compound	space group	system	theory	remark	result
Ti2SiO	R3m	-	HSE06	-	calculated energy gap 0.00 eV
tetragonal Mg₂Y₃Hf	P4/mmm, no. 123	-	optB86b-vdW	-	DOS within ~0.2 eV of EF 1.070 states/eV per atom
orthorhombic HRhS₂	Pmn2₁, no. 31	(010) in-plane biaxial strain of -1%	HSE06+D3	-	mean atomic volume 15.6 Å^3/atom
ScGaAlN3	P63mc	-	PET-MAD-S 1.6 (machine-learned potential)	-	formation energy -1.34 eV per atom
NiAs-type PtSn	P6₃/mmc, no. 194	(112̄0) in-plane biaxial strain of -0.8%	r2SCAN	-	DOS within ~0.2 eV of EF 0.342 states/eV per atom; ⟨vF⟩ 10.47 10⁵ m/s; strain energy Es 1.808 meV atom⁻¹; average of the two in-plane principal stresses (tension taken as positive) -1.704 GPa
LiHfIrSi	F-43m	-	r2SCAN	-	formation energy -0.91 eV per atom
Hf3Rh6Zn2Ga	Immm	at 15 GPa	r2SCAN	-	mean atomic volume 14.2 Å^3/atom
rhombohedral SnCdS₂	R3̄m, no. 166	same cell size and shape as SnHgS₂	MACE-MPA-0 (machine-learned potential)	without LO-TO splitting	highest Γ-point phonon frequency 331 cm-1